First-principles data

gas-phase dissociative ionization e⁻ + MoCl4(NCMe)2 → MoCl4(NCMe) + MeCN⁺ + 2 e⁻, NCMe: acetonitrile by PBE0-D3(BJ)//ωB97X-D3(BJ) (remark: not checked against measurements) => thermochemical onset at 0 K 12.35 eV
amorphous Ga-Zn oxide (Ga:Zn = 2:1), O atom (bonded to 3 Ga; 2.50 Å from the defect) at an O vacancy holding one H (charge +1; as H on metal; the missing O was bonded to 3 Ga; nearest metals Ga at 1.8 Å, Ga at 2.0 Å, Ga at 2.3 Å, Ga at 3.3 Å and Zn at 3.4 Å) by HSE06 on r²SCAN geometries (remark: such values missed their lab check; a learned potential made the glass) => oxygen-17 quadrupolar coupling C_Q 5.67 MHz
gas-phase dissociation TaCl4(OPh) → TaCl3(OPh) + Cl by r²SCAN-D4//ωB97X-D3(BJ) (remark: not checked against measurements) => bond dissociation energy D_0 4.03 eV
gaseous RhOI, name: iodooxorhodium by CCSD(T)//ωB97X-D3(BJ) (remark: not checked against measurements; probably a little low, as the bonds to iodine come out too short) => first VDE of the corresponding monoanion 3.24 eV